Relaxed structures from a DFT study of one triplet O2 molecule in amorphous SnO2

They can include metastable forms, forms that only their symmetry keeps from distorting, and reference structures, such as a clean host or a free molecule. Many lattices were held, and may come from another functional. Learned potentials proposed many of the starting structures, and made any amorphous part.

A cell of the film with one added O2 (72 O and 35 Sn atoms, net moment 2 μB), relaxed in r2SCAN+rVV10:
107
Lattice="11.0548 -0.0293 0.2936 -0.033 10.9348 0.0089 0.2999 0.0115 10.9934" pbc="T T T"
Sn 0.016 5.666 0.056
O 2.634 1.429 0.214
O 4.885 3.071 0.193
O 2.007 9.065 0.43
O 10.39 10.561 0.391
Sn 2.832 3.519 0.532
Sn 0.008 8.857 0.756
O 0.809 4 0.917
Sn 2.931 7.234 0.861
O 7.826 2.96 0.995
O 5.997 6.222 0.981
Sn 3.509 10.57 0.961
Sn 6.172 1.729 1.229
O 3.603 5.265 1.351
Sn 9.447 1.761 1.547
O 9.382 5.783 1.515
O 0.708 6.988 1.492
Sn 7.754 7.061 1.595
O 4.32 8.784 1.588
O 9.128 8.581 1.837
O 7.918 0.525 1.974
O 0.13 1.369 2.059
O 4.912 0.555 2.317
O 2.57 2.954 2.448
Sn 5.402 4.932 2.396
O 5.324 2.998 2.638
O 2.504 0.211 2.834
O 6.714 8.382 2.83
O 0.439 9.162 2.785
Sn 0.676 3.288 2.948
O 2.759 7.338 2.901
O 9.703 3.331 2.983
O 7.373 5.473 2.975
Sn 8.166 9.794 3.112
Sn 4.62 8.095 3.48
Sn 0.64 0.069 3.597
Sn 3.813 1.685 3.55
Sn 9.27 5.229 3.619
O 0.313 5.283 3.596
Sn 0.879 7.275 3.577
O 5.011 6.124 3.926
O 7.257 2.315 4.009
O 9.674 10.583 4.35
O 9.137 7.162 4.394
O 0.687 1.964 4.528
O 6.829 3.417 4.484
O 4.098 9.741 4.461
O 7.192 10.489 4.678
O 3.429 3.206 4.754
O 4.967 1.174 5.249
O 3.461 7.425 5.318
O 0.842 7.998 5.416
O 1.352 10.691 5.542
O 8.635 2.017 5.6
O 9.382 4.737 5.649
O 6.128 8.085 5.699
Sn 5.569 10.224 5.802
Sn 2.512 9.071 5.932
Sn 8.665 0.095 6.102
O 6.87 5.55 6.073
Sn 4.95 6.339 6.062
Sn 8.079 7.216 6.143
Sn 4.33 2.717 6.415
Sn 7.839 3.68 6.373
Sn 0.874 1.52 6.559
O 8.494 9.09 6.812
O 3.895 4.702 6.85
O 0.803 3.43 6.983
O 6.846 0.316 7.107
O 4.04 9.924 7.059
O 2.825 1.662 7.151
O 6.107 3.283 7.244
O 10.086 0.713 7.424
Sn 10.587 4.81 7.546
O 9.846 6.702 7.478
O 1.231 5.948 7.784
O 4.153 7.026 7.836
O 2.008 8.75 7.941
O 8.999 3.627 7.999
Sn 0.325 7.728 8.14
O 7.269 7.078 8.174
O 1.062 0.774 8.597
Sn 3.021 5.383 8.564
O 4.84 1.709 8.659
Sn 4.052 8.814 8.755
O 10.167 9.205 8.791
O 6.075 9.328 8.83
Sn 8.14 8.757 8.877
Sn 6.407 0.37 9.103
Sn 2.886 1.322 9.189
Sn 5.794 3.431 9.302
O 4.861 5.158 9.414
Sn 10.299 0.194 9.495
O 2.814 3.476 9.474
O 7.324 2.148 9.558
O 8.277 10.647 9.562
O 7.297 4.769 9.84
O 10.394 4.766 9.805
O 3.654 10.454 9.773
Sn 6.273 6.541 9.927
Sn 8.818 3.506 10.038
O 2.272 6.07 10.348
O 4.557 7.624 10.313
O 10.075 1.992 10.524
O 11.046 7.486 10.455
O 7.832 7.721 10.63
O 5.848 0.272 11.008

A cell of the film with one added O2 (72 O and 35 Sn atoms, net moment 2 μB), relaxed in r2SCAN+rVV10:
107
Lattice="11.0548 -0.0293 0.2936 -0.033 10.9348 0.0089 0.2999 0.0115 10.9934" pbc="T T T"
O 5.562 0.356 0.149
Sn -0.014 5.655 0.054
O 2.578 1.464 0.21
O 4.927 3.133 0.395
O 1.951 9.094 0.402
O 10.363 10.638 0.374
Sn 2.857 3.561 0.52
Sn 2.866 7.251 0.83
O 7.92 2.838 0.873
O 0.884 4.024 0.878
O 5.924 6.298 0.997
Sn 3.497 10.658 0.964
Sn 11.024 8.845 1.055
Sn 9.528 1.645 1.381
O 3.571 5.296 1.387
Sn 6.238 1.761 1.453
O 9.384 5.941 1.498
O 0.748 6.964 1.499
Sn 7.714 7.117 1.544
O 4.356 8.894 1.465
O 9.077 8.664 1.782
O 7.965 0.535 2.076
O 0.069 1.361 2.204
O 4.778 0.742 2.402
O 2.612 2.985 2.437
Sn 5.411 4.911 2.404
O 9.835 3.566 2.567
O 2.455 0.093 2.794
O 2.8 7.499 2.846
O 6.714 8.456 2.785
O 0.332 9.122 2.791
O 5.946 3.108 2.913
Sn 0.691 3.309 2.904
O 7.362 5.557 2.942
Sn 8.216 9.784 3.204
Sn 4.712 8.175 3.297
Sn 9.253 5.306 3.543
Sn 0.983 7.246 3.601
Sn 3.549 1.65 3.685
O 0.305 5.299 3.654
Sn 0.601 10.914 3.65
O 4.95 6.233 3.845
O 9.026 2.154 4.147
O 8.988 7.246 4.373
O 1.347 1.924 4.452
O 3.993 9.558 4.502
O 9.642 10.595 4.497
O 3.894 3.412 4.594
O 7.087 10.444 4.694
O 10.026 2.41 4.871
O 4.649 1.052 5.343
O 3.051 7.166 5.395
O 0.656 8.094 5.353
O 9.203 4.749 5.544
O 1.293 10.642 5.595
O 7.579 1.967 5.69
O 5.965 8.068 5.681
Sn 5.44 10.177 5.816
O 6.689 5.545 5.931
Sn 4.743 6.319 5.956
Sn 2.409 8.951 5.972
Sn 7.916 7.237 6.09
Sn 8.452 0.18 6.154
Sn 4.328 2.784 6.394
Sn 7.647 3.78 6.364
Sn 0.884 1.496 6.531
O 0.648 3.422 6.737
O 3.716 4.709 6.822
O 8.367 9.105 6.797
O 3.916 9.857 7.074
O 6.656 0.164 7.205
O 2.784 1.821 7.183
O 9.981 0.809 7.346
O 5.957 3.442 7.356
O 9.787 6.702 7.439
Sn 10.521 4.826 7.489
O 1.157 5.913 7.788
O 4.163 7.014 7.832
O 8.899 3.716 7.928
O 1.935 8.676 7.995
O 7.207 7.038 8.125
Sn 0.238 7.683 8.179
O 1.05 0.694 8.507
Sn 2.987 5.4 8.56
O 10.108 9.202 8.743
O 4.806 1.712 8.78
Sn 8.061 8.75 8.827
Sn 3.981 8.795 8.784
O 6.012 9.28 8.971
Sn 6.33 0.344 9.215
Sn 2.839 1.343 9.186
Sn 10.251 0.183 9.41
O 7.316 2.142 9.431
Sn 5.758 3.407 9.425
O 2.785 3.483 9.478
O 4.797 5.127 9.481
O 8.235 10.635 9.551
O 10.355 4.769 9.79
O 3.667 10.485 9.779
O 7.257 4.758 9.921
Sn 6.217 6.529 9.916
Sn 8.796 3.483 9.969
O 2.213 6.099 10.312
O 4.474 7.577 10.303
O 10.152 2.005 10.363
O 10.98 7.502 10.487
O 7.808 7.693 10.568

A cell of the film with one added O2 (72 O and 35 Sn atoms, net moment 2 μB), relaxed in r2SCAN+rVV10:
107
Lattice="11.4006 0.1175 -0.2385 0.1139 10.7982 -0.2036 -0.2348 -0.2068 10.6589" pbc="T T T"
O 1.684 6.649 -0.061
O 3.025 10.542 -0.059
O 7.067 0.508 0.114
O 4.075 4.795 0.128
Sn 2.388 8.49 0.22
Sn 7.971 7.135 0.288
O 0.209 4.217 0.477
Sn 10.582 9.755 0.546
Sn 2.143 4.867 0.643
O 9.72 6.111 0.927
Sn 5.75 4.19 1.021
O 7.434 3.171 1.158
O 6.658 5.958 1.183
O 9.642 2.251 1.276
Sn 3.666 1.188 1.405
Sn 0.246 2.342 1.355
O 2.235 2.747 1.495
O 6.849 8.386 1.485
Sn 7.222 10.356 1.57
O 0.984 8.77 1.846
O 0.144 0.404 1.925
O 3.469 7.643 2.026
O 9.207 9.879 1.996
O 4.901 2.653 2.104
O 5.294 10.665 2.059
O 1.375 5.559 2.478
Sn 5.447 7.096 2.501
O 4.779 5.156 2.661
O 11.263 3.587 2.816
Sn 10.742 5.557 2.784
Sn 8.476 2.85 2.853
O 2.857 0.109 2.962
O 7.489 0.907 3.246
Sn 1.851 7.339 3.196
O 8.957 4.827 3.413
Sn 1.085 10.527 3.364
O 11.102 7.417 3.482
Sn 4.861 3.538 3.945
O 9.797 1.832 4.021
O 6.928 3.463 4.003
O 6.974 6.709 3.996
O 5.133 8.475 3.965
Sn 4.626 10.436 3.994
O 1.907 9.003 4.314
O 10.888 10.191 4.383
Sn 8.865 0.091 4.455
O 1.142 1.471 4.554
O 4.375 1.624 4.567
Sn 11.178 3.154 4.826
O 8.53 8.961 4.779
O 2.919 6.836 4.885
O 3.106 3.737 5.032
O 0.151 5.042 5.149
Sn 7.633 5.025 5.134
Sn 10.484 8.393 5.203
O 5.386 4.951 5.307
Sn 6.612 8.079 5.47
O 6.137 10.102 5.497
O 3.366 10.503 5.701
Sn 2.716 1.802 5.78
O 9.413 3.708 5.766
O 6.031 2.392 6.083
Sn 3.603 5.406 6.113
Sn 2.687 8.526 6.141
O 8.197 0.863 6.189
O 9.74 6.831 6.262
O 0.783 7.84 6.447
O 1.165 2.902 6.573
O 7.199 6.43 6.601
O 4.679 7.662 6.641
O 5.568 1.737 7.026
O 7.352 3.969 7.032
Sn 0.23 5.855 7.073
O 10.127 9.397 7.241
Sn 8.789 2.593 7.327
Sn 6.967 10.703 7.251
O 2.17 5.761 7.41
O 10.483 1.546 7.475
O 7.428 8.777 7.468
O 3.409 1.964 7.697
O 4.573 4.894 7.835
O 10.956 4.333 7.957
O 1.391 0.468 8.077
Sn 9.15 7.8 8.081
O 2.895 8.994 8.104
Sn 6.537 5.265 8.273
O 5.249 10.2 8.344
Sn 11.127 10.702 8.441
O 7.532 1.432 8.507
Sn 0.677 2.532 8.469
Sn 4.806 8.208 8.609
O 10.783 6.739 8.655
Sn 3.224 0.177 8.9
Sn 3.978 3.409 9.08
O 8.341 5.914 9.129
O 9.047 3.27 9.348
O 6.239 6.999 9.294
O 2.02 3.661 9.394
O 5.976 3.75 9.623
Sn 10.111 5.067 9.697
O 9.491 0.071 10
O 0.365 9.136 9.989
O 0.25 1.465 10.121
O 8.924 8.331 10.122
O 4.015 1.63 10.16
O 4.016 7.891 10.334
Sn 8.17 1.717 10.387

A cell of the film with one added O2 (72 O and 35 Sn atoms, net moment 2 μB), relaxed in r2SCAN+rVV10:
107
Lattice="11.4006 0.1175 -0.2385 0.1139 10.7982 -0.2036 -0.2348 -0.2068 10.6589" pbc="T T T"
O 3.006 10.514 -0.054
O 1.461 6.63 -0.037
O 4.044 4.798 0.1
O 7.232 0.508 0.216
Sn 2.281 8.476 0.211
O 0.158 4.197 0.416
Sn 7.97 7.292 0.399
Sn 10.634 9.772 0.487
Sn 2.082 4.857 0.585
O 9.822 6.284 0.984
O 9.513 2.491 1.058
Sn 5.655 4.363 1.152
Sn 0.114 2.353 1.291
Sn 3.597 1.279 1.369
O 7.257 3.232 1.419
O 6.692 6.053 1.363
O 8.988 9.069 1.353
O 2.104 2.715 1.453
O 6.512 8.466 1.453
Sn 7.172 10.319 1.742
O 11.256 0.561 1.785
O 0.969 8.857 1.81
O 5.157 0.117 2.13
O 3.476 7.737 2.086
O 4.721 2.814 2.157
O 1.389 5.511 2.457
Sn 5.394 7.158 2.679
O 8.256 0.832 2.787
O 11.077 3.586 2.786
O 4.743 5.24 2.8
Sn 10.73 5.607 2.784
O 2.83 0.151 2.897
Sn 8.639 2.943 2.874
Sn 1.864 7.302 3.192
Sn 1.099 10.605 3.355
O 8.922 4.931 3.489
O 11.215 7.435 3.464
Sn 4.637 10.534 3.834
O 6.739 10.261 4.017
Sn 4.976 3.549 4.056
O 6.967 6.864 4.105
O 9.816 1.973 4.222
O 7.037 3.303 4.153
O 4.922 8.547 4.258
O 1.847 9.007 4.287
O 10.921 10.307 4.311
O 1.235 1.57 4.526
Sn 8.859 0.204 4.595
O 4.457 1.658 4.612
O 8.812 8.965 4.609
Sn 11.238 3.2 4.905
O 2.898 6.76 4.85
O 0.265 5.03 5.121
O 3.251 3.761 5.176
Sn 6.884 8.542 5.152
Sn 10.727 8.488 5.166
Sn 7.689 4.963 5.279
O 5.53 5.019 5.351
O 3.425 10.51 5.574
Sn 2.797 1.824 5.838
O 9.444 3.844 5.957
O 9.918 6.827 6.008
Sn 2.841 8.526 6.015
Sn 3.717 5.471 6.205
O 8.193 0.822 6.26
O 0.943 7.864 6.499
O 5.887 1.434 6.588
O 1.227 2.871 6.649
O 5.675 0.235 6.726
O 4.525 7.411 6.716
O 7.536 6.298 6.876
O 7.127 3.732 7.033
Sn 0.298 5.874 7.062
O 7.344 8.936 7.08
O 10.134 9.323 7.087
Sn 8.671 2.456 7.273
O 10.48 1.534 7.424
O 2.209 5.674 7.475
O 3.648 1.811 7.703
Sn 8.933 7.649 7.65
O 4.648 4.739 7.894
O 3 9.076 7.984
O 1.43 0.487 8.14
O 11.107 4.426 8.057
Sn 11.109 10.629 8.303
Sn 6.621 5.116 8.375
Sn 0.607 2.5 8.52
O 7.419 1.332 8.604
O 10.496 6.787 8.567
Sn 4.662 7.961 8.646
Sn 7.403 10.186 8.847
Sn 3.306 0.107 8.941
O 5.36 9.863 8.861
Sn 4.011 3.301 9.101
O 9.016 3.299 9.188
O 6.067 6.784 9.329
O 2.058 3.472 9.458
O 8.19 8.368 9.455
O 8.17 5.678 9.59
O 9.489 10.601 9.576
Sn 10.082 5.141 9.703
O 6.051 3.591 9.795
O 0.349 9.099 9.915
O 0.083 1.359 10.119
O 4.118 1.567 10.192
O 3.729 7.565 10.257
Sn 7.759 2.218 10.377

A cell of the film with one added O2 (72 O and 35 Sn atoms, net moment 2 μB), relaxed in r2SCAN+rVV10:
107
Lattice="11.4006 0.1175 -0.2385 0.1139 10.7982 -0.2036 -0.2348 -0.2068 10.6589" pbc="T T T"
O 1.659 6.632 -0.063
O 3.028 10.526 -0.049
O 7.039 0.519 0.075
O 4.096 4.779 0.111
Sn 7.941 7.111 0.233
Sn 2.348 8.484 0.201
O 0.254 4.173 0.401
Sn 10.566 9.827 0.503
Sn 2.166 4.846 0.609
O 9.694 5.931 0.859
Sn 5.742 4.209 1.058
O 9.632 2.285 1.238
O 7.388 3.127 1.174
O 6.693 5.962 1.246
Sn 0.242 2.35 1.342
Sn 3.645 1.205 1.403
O 6.721 8.431 1.351
O 2.232 2.748 1.455
Sn 7.155 10.388 1.541
O 0.97 8.78 1.831
O 0.18 0.423 1.919
O 9.188 10.181 1.915
O 3.463 7.673 2.02
O 4.873 2.656 2.143
O 5.241 10.694 2.054
O 9.059 7.879 2.18
O 1.413 5.526 2.457
Sn 5.415 7.126 2.49
O 4.776 5.165 2.675
Sn 8.463 2.817 2.845
Sn 10.813 5.475 2.847
O 11.325 3.512 2.861
O 2.87 0.291 3.072
O 8.891 7.192 3.197
Sn 1.87 7.325 3.19
O 7.407 0.895 3.286
O 8.995 4.738 3.44
Sn 1.103 10.544 3.374
O 11.271 7.337 3.573
O 5.18 8.546 3.94
O 6.925 3.413 4.033
Sn 4.871 3.511 3.98
Sn 4.671 10.509 4.028
O 9.763 1.832 4.061
O 6.845 6.665 4.052
O 1.943 9.014 4.288
O 10.844 10.162 4.295
Sn 8.818 0.103 4.468
O 1.115 1.397 4.725
O 4.592 1.652 4.824
O 8.512 8.995 4.842
Sn 11.191 3.097 4.904
O 2.955 6.833 4.882
O 3.073 3.697 4.99
O 0.159 4.982 5.177
Sn 7.599 4.957 5.156
Sn 10.516 8.42 5.218
O 5.35 4.932 5.325
Sn 6.583 8.075 5.514
O 6.106 10.107 5.556
O 3.382 10.492 5.705
O 9.407 3.729 5.832
Sn 2.784 1.785 5.857
Sn 3.563 5.353 6.105
Sn 2.716 8.529 6.122
O 8.138 0.864 6.215
O 9.766 6.853 6.244
O 0.812 7.873 6.458
O 1.261 2.94 6.637
O 7.237 6.391 6.602
O 4.715 7.68 6.637
O 7.155 3.821 6.939
Sn 0.234 5.881 7.078
O 10.148 9.414 7.21
Sn 8.697 2.566 7.304
Sn 6.902 10.716 7.281
O 10.475 1.576 7.425
O 2.17 5.798 7.408
O 7.436 8.785 7.474
O 3.784 1.869 7.646
O 4.552 4.922 7.853
O 10.983 4.367 7.967
O 1.455 0.546 8.073
Sn 9.158 7.816 8.072
O 2.9 9.002 8.091
Sn 6.544 5.218 8.225
O 5.258 10.147 8.402
Sn 11.141 10.734 8.391
O 7.305 1.522 8.482
Sn 0.654 2.563 8.494
O 10.786 6.764 8.647
Sn 4.781 8.158 8.62
Sn 3.269 0.175 8.909
Sn 4.054 3.366 9.059
O 8.349 5.908 9.059
O 9.019 3.249 9.287
O 6.226 6.949 9.283
O 2.092 3.608 9.355
O 6.013 3.777 9.648
Sn 10.111 5.066 9.686
O 9.447 0.095 9.907
O 0.348 9.174 9.96
O 0.223 1.446 10.105
O 8.934 8.317 10.131
O 4.037 1.617 10.187
O 3.959 7.817 10.315
Sn 8.124 1.736 10.353

A cell of the film with one added O2 (72 O and 35 Sn atoms, net moment 2 μB), relaxed in r2SCAN+rVV10:
107
Lattice="11.4006 0.1175 -0.2385 0.1139 10.7982 -0.2036 -0.2348 -0.2068 10.6589" pbc="T T T"
O 2.869 10.489 -0.193
O 4.026 4.656 0.212
O 0.146 4.179 0.305
Sn 8.011 7.121 0.275
O 5.36 9.298 0.274
Sn 10.048 9.991 0.251
O 5.622 10.501 0.308
Sn 2.09 4.828 0.504
O 8.07 0.08 0.851
O 9.866 6.303 0.906
Sn 5.737 4.124 1.129
Sn 0.132 2.322 1.166
O 9.594 2.345 1.238
O 6.765 5.854 1.204
Sn 3.492 1.265 1.296
O 2.097 2.704 1.335
O 7.246 2.854 1.352
O 1.403 8.729 1.699
O 0.069 0.369 1.772
O 7.119 8.22 1.754
O 3.864 7.339 1.988
O 9.688 9.167 1.997
O 4.735 2.564 2.199
O 1.498 5.524 2.334
Sn 7.862 9.989 2.466
Sn 10.791 5.543 2.643
O 11.368 3.561 2.667
Sn 5.691 6.974 2.675
O 6.005 10.622 2.662
O 3.118 0.057 2.846
O 5.051 5.008 2.823
Sn 8.585 2.844 2.958
Sn 2.166 7.297 3.003
Sn 1.228 10.448 3.092
O 9.007 4.819 3.272
O 11.337 7.354 3.281
O 8.265 0.922 3.544
Sn 4.988 3.417 4.089
O 5.085 8.361 4.142
O 2.035 8.979 4.14
Sn 4.739 10.402 4.1
O 7.035 3.378 4.205
O 7.108 6.783 4.242
O 11.092 10.364 4.309
O 1.438 1.428 4.395
O 8.573 9.361 4.504
O 9.916 2.297 4.598
Sn 10.452 8.468 4.66
Sn 0.272 3.057 4.843
O 4.637 1.577 4.888
O 2.869 6.769 4.866
O 3.161 3.675 5.044
O 0.172 5.033 4.999
Sn 9.268 0.46 5.245
Sn 7.558 5.059 5.29
O 5.376 5.018 5.372
O 6.083 10.114 5.647
Sn 6.358 8.042 5.717
O 3.351 10.416 5.715
Sn 2.857 1.699 5.87
O 9.625 7.079 5.881
O 9.243 4.378 6.119
Sn 2.534 8.465 6.064
Sn 3.554 5.375 6.159
O 0.597 7.944 6.208
O 7.948 1.166 6.588
O 1.335 2.929 6.556
O 4.54 7.557 6.731
Sn 0.055 5.97 6.808
O 7.235 6.492 6.855
O 9.993 9.733 6.856
O 6.921 3.791 7.118
O 10.431 1.745 7.212
O 2 5.891 7.277
Sn 8.716 2.93 7.388
O 7.332 8.932 7.411
Sn 6.539 0.041 7.611
O 3.824 1.813 7.649
Sn 9.042 8.003 7.716
O 1.385 0.607 7.897
O 10.974 4.546 8.003
O 4.484 4.962 7.951
O 2.617 8.945 8.061
O 10.664 7.026 8.268
Sn 10.936 0.057 8.387
Sn 0.582 2.702 8.393
Sn 6.535 5.243 8.419
O 5.004 9.954 8.351
Sn 4.517 7.996 8.713
Sn 3.127 0.133 8.817
O 6.586 1.292 9.057
Sn 4.067 3.327 9.076
O 8.89 3.043 9.334
O 2.085 3.636 9.268
O 8.37 5.74 9.291
O 6.115 6.99 9.406
O 9.287 0.214 9.532
Sn 10.417 5.594 9.718
O 5.955 3.769 9.765
O 8.803 8.3 9.828
O 0.025 9.255 9.82
O 0.182 1.469 9.928
O 3.321 7.288 10.04
O 3.922 1.573 10.136
O 0.908 6.322 10.447
Sn 1.701 8.308 10.438
Sn 7.966 1.646 10.451

A cell of the film with one added O2 (72 O and 35 Sn atoms, net moment 2 μB), relaxed in r2SCAN+rVV10:
107
Lattice="11.4006 0.1175 -0.2385 0.1139 10.7982 -0.2036 -0.2348 -0.2068 10.6589" pbc="T T T"
O 7.16 0.356 0.023
O 3.142 10.419 -0.032
O 4.096 4.653 0.11
O 1.475 6.563 0.074
Sn 2.229 8.429 0.243
O 0.243 4.151 0.378
Sn 8.105 7.097 0.391
Sn 10.57 9.856 0.524
O 5.154 6.828 0.649
Sn 2.174 4.805 0.653
O 9.918 6.153 0.913
Sn 5.828 4.223 1.001
O 9.617 2.362 1.227
O 7.241 2.832 1.192
O 7.262 5.535 1.157
Sn 0.235 2.363 1.339
Sn 3.68 1.175 1.395
O 2.236 2.748 1.46
O 5.427 7.713 1.494
Sn 7.311 10.368 1.574
O 7.536 8.425 1.7
O 0.812 8.812 1.824
O 0.262 0.46 1.9
O 9.353 10.292 2.034
O 3.203 7.644 2.116
O 5.352 10.591 2.065
O 4.874 2.608 2.155
O 1.333 5.487 2.521
O 4.705 5.022 2.569
Sn 8.406 2.834 2.834
O 11.291 3.536 2.841
Sn 10.72 5.483 2.753
O 2.924 0.249 3.054
Sn 1.57 7.351 3.163
O 7.425 0.926 3.322
O 8.957 4.78 3.409
Sn 4.802 6.768 3.439
Sn 1.119 10.607 3.386
O 10.967 7.386 3.483
Sn 4.868 3.47 3.979
O 6.959 6.721 4.036
Sn 4.74 10.542 4.013
O 9.755 1.922 4.074
O 6.899 3.51 4.073
O 5.096 8.551 4.18
O 1.845 9.003 4.276
O 10.913 10.258 4.418
Sn 8.888 0.161 4.46
O 1.166 1.487 4.66
O 2.975 6.766 4.673
O 8.58 9.015 4.73
O 4.629 1.656 4.861
Sn 11.204 3.161 4.871
O 3.138 3.684 5.076
O 0.151 5.045 5.144
Sn 7.71 5.052 5.148
O 5.18 5.258 5.055
Sn 10.515 8.455 5.217
Sn 6.818 8.161 5.464
O 6.171 10.142 5.554
O 3.373 10.514 5.618
O 9.413 3.811 5.838
Sn 2.78 1.788 5.883
Sn 2.718 8.581 6.059
O 8.173 0.89 6.231
Sn 3.512 5.401 6.16
O 9.717 6.897 6.248
O 0.849 7.78 6.323
O 1.233 2.963 6.622
O 7.168 6.438 6.603
O 4.477 7.543 6.63
O 7.138 3.906 6.901
Sn 0.191 5.876 7.044
O 10.238 9.412 7.201
Sn 8.68 2.63 7.307
O 10.453 1.623 7.449
O 2.11 5.76 7.434
O 7.533 8.843 7.413
Sn 6.796 -0.046 7.505
O 3.812 1.841 7.64
O 4.601 4.844 7.769
O 1.459 0.612 8.043
O 10.952 4.392 7.966
O 2.854 9.12 7.994
Sn 9.205 7.869 8.123
Sn 6.568 5.279 8.265
O 5.252 10.108 8.371
O 7.261 1.579 8.48
Sn 0.636 2.599 8.494
Sn 4.696 8.141 8.544
Sn 11.057 -0.027 8.591
O 10.845 6.804 8.61
Sn 3.256 0.177 8.911
Sn 4.06 3.347 9.036
O 8.391 5.982 9.095
O 6.216 7.053 9.236
O 8.991 3.295 9.297
O 2.095 3.615 9.335
O 6.019 3.778 9.603
Sn 10.177 5.146 9.697
O 9.486 0.128 9.899
O 3.514 7.499 9.907
O 0.368 9.213 9.961
O 0.275 1.449 10.106
O 9.037 8.332 10.141
O 4.043 1.587 10.176
Sn 8.127 1.716 10.341

A cell of the film with one added O2 (72 O and 35 Sn atoms, net moment 2 μB), relaxed in r2SCAN+rVV10:
107
Lattice="11.4006 0.1175 -0.2385 0.1139 10.7982 -0.2036 -0.2348 -0.2068 10.6589" pbc="T T T"
O 6.734 8.932 -0.084
O 1.562 6.594 -0.048
Sn 7.794 7.196 -0.038
O 3.004 10.506 0.015
O 4.111 4.747 0.064
Sn 2.253 8.467 0.126
O 6.883 0.973 0.163
O 0.149 4.231 0.521
Sn 10.524 9.788 0.473
Sn 2.182 4.839 0.627
O 9.68 6.128 0.762
Sn 5.85 4.372 0.959
O 9.643 2.253 1.249
O 7.559 3.419 1.153
O 6.85 6.066 1.218
Sn 7.158 10.401 1.283
Sn 3.698 1.187 1.431
Sn 0.253 2.324 1.358
O 2.237 2.744 1.468
O 0.924 8.754 1.79
O 9.074 9.841 1.824
O 0.143 0.397 1.954
O 5.898 8.006 2.029
O 5.037 2.544 2.092
O 5.288 10.561 2.073
O 3.354 7.387 2.236
Sn 10.694 5.469 2.386
O 1.344 5.495 2.454
O 6.956 8.449 2.55
O 4.763 4.918 2.585
Sn 8.457 2.826 2.85
O 11.307 3.556 2.871
O 2.902 0.321 3.141
O 7.502 0.916 3.115
Sn 1.628 7.327 3.196
O 9.062 4.826 3.391
Sn 1.113 10.534 3.4
O 11.009 7.216 3.459
Sn 4.713 6.616 3.563
Sn 4.952 3.364 3.957
Sn 4.708 10.438 4.043
O 9.74 1.894 4.134
O 6.977 3.552 4.077
O 6.817 6.649 4.165
O 10.788 10.112 4.177
O 4.875 8.448 4.345
O 1.867 8.963 4.333
Sn 8.786 0.081 4.405
O 1.064 1.345 4.817
O 3.024 3.403 4.77
O 2.879 6.71 4.839
O 8.508 8.936 4.788
O 4.731 1.562 4.907
Sn 11.306 3.187 4.879
O 4.902 5.142 5.099
Sn 7.902 5.092 5.116
Sn 10.466 8.368 5.125
O 0.653 4.98 5.404
O 6.214 10.121 5.486
Sn 6.568 8.079 5.644
O 3.393 10.405 5.707
O 9.561 3.869 5.842
Sn 2.82 1.624 5.869
Sn 3.054 4.992 6.017
O 8.152 0.863 6.162
O 9.751 6.785 6.189
Sn 2.805 8.395 6.206
O 0.782 7.862 6.372
O 7.22 6.354 6.614
O 1.445 2.941 6.69
O 7.183 3.81 6.735
O 4.779 7.783 6.831
Sn 8.717 2.582 7.195
Sn 0.302 5.963 7.166
O 10.132 9.411 7.151
O 10.482 1.619 7.376
Sn 6.769 -0.038 7.465
O 4.446 4.474 7.536
O 2.283 6.062 7.474
O 7.422 8.805 7.506
O 3.757 1.729 7.673
O 11.082 4.406 8.004
Sn 6.372 5.095 8.017
Sn 9.166 7.811 8.01
O 1.386 0.523 8.097
O 2.884 8.982 8.179
O 7.374 1.561 8.419
O 5.255 10.224 8.397
Sn 0.665 2.546 8.488
Sn 10.945 -0.048 8.569
O 10.822 6.818 8.614
Sn 3.201 0.122 8.933
O 8.33 5.953 8.934
Sn 4.913 8.257 8.861
Sn 4.021 3.261 9.071
O 9.035 3.33 9.196
O 5.978 6.62 9.2
O 2.06 3.598 9.402
O 6.005 3.725 9.549
Sn 10.098 5.128 9.633
O 9.368 0.109 9.903
O 0.323 9.215 9.932
O 9.083 8.244 10.036
O 0.136 1.48 10.103
O 3.952 1.567 10.192
Sn 8.146 1.893 10.316
O 3.851 7.743 10.394
